{"compound": "ZnAuZr2", "space_group": "Cmmm", "method": "PET-OMat-S (machine-learned potential)", "remark": "without LO-TO splitting", "top optical phonon [cm⁻¹]": 200}